DFT results

gas-phase reaction Mo(NEtMe)4 → Mo(NEtMe)3 + NEtMe; a collision-limit estimate on r2SCAN-D4//PBE0-D3(BJ) (remark: not checked against measurements); maximum possible log10 k∞ at 200 °C, k∞ in s⁻¹: -6.0; maximum possible log10 k∞ at 300 °C, k∞ in s⁻¹: -1.1; maximum possible log10 k∞ at 400 °C, k∞ in s⁻¹: 2.3
gas-phase reaction Zr(tBu)(NMe2)3 → Zr(NMe2)3 + tBu; r2SCAN-D4//PBE0-D3(BJ) (remark: not checked against measurements); ΔH_diss(298 K) of the bond: 227.7 kJ/mol
substitutional nitrogen (N_O) with additional hydrogen near the a-HfO2/a-InGaZn4O7 heterointerface, 0.5 angstroms inside the InGaZn4O7 (amorphous) from interface 1; HSE06 (remark: one site in one model; not checked against measurements); E_b (positive if bound) vs. interstitial H 5.8 Å into amorphous InGaZn4O7, E_F at the conduction band minimum of amorphous InGaZn4O7: 1.02 eV
bare Pt(111), ordered monolayer of the thiol C12H10S (R-SH → RS* + ½ H2, R = biphenyl-4-yl), 4.28 molecules per nm², 2 per cell; rev-vdW-DF2 (remark: not checked against measurements); ΔE_rxn per molecule (vs uncoated surface + gas, negative if favourable): -2.00 eV; grafting energy per unit area from the vapour onto the ungrafted surface (negative = favourable): -8.6 eV/nm²; bare-surface work function Φ_0: 5.99 eV